According to HSE06 on r2SCAN+rVV10 geometries, substitutional La_Hf defect at the (100) 180° domain wall of Pca2_1 Hf0.5Zr0.5O2 (same tetragonal pattern in both domains, no polar-layer offset, cation species alternating by plane along [001], defect charge -1, site (0, 0, 0) of the nonpolar parent cell, wall area per defect 51 Å²) (remark: not checked against measurements; uncorrected for its images' field, which can attract the wall) has an abs(ΔE) between the two domains of 0.022 eV.